{"compound": "orthorhombic TiB", "space_group": "Cmcm", "method": "r2SCAN-L", "average DOS within approximately ±0.2 eV of the Fermi level [states/eV per atom]": 0.506, "average Fermi velocity [10⁵ m/s]": 3.880}
{"compound": "monoclinic Ca2V2O7", "space_group": "C2/m", "method": "TASK", "remark": "doubtful", "harmonic mean of the directional hole effective masses [m₀]": 4.112}